Simulation summary

r2SCAN+rVV10 predicts that defect chalcopyrite In<sub>2</sub>ZnTe<sub>4</sub> has a calculated band-gap energy of 1.37 eV. In the lab, it shows a band gap of 1.4 eV (indirect, photoconductivity).